SiOCH, modeled as methylated amorphous SiO₂ with 2.8 Si-CH₃ and 1.4 OH per nm², reaction O-H* + Ru(tmm)(CO)3 → O-Ru(CO)3(tmm·H)* (Ru(tmm)(CO)3 = tricarbonyl(trimethylenemethane)ruthenium), lateral cell area: 1.45 nm² / r²SCAN+rVV10 (remark: one patch of a glass that a learned potential made; the saddle may be that of another motion; the slab may have a lower form) / dTS(H–C) of the bond formed in the reaction: 1.87 Å / dTS(Ru–O) of the bond formed in the reaction: 2.70 Å / O–H separation at the saddle point for the bond that breaks: 0.99 Å / TS imaginary frequency (lower bound): 77 cm-1 / zero-point energy correction to the transition-state energy relative to the separated reactants: -0.02 eV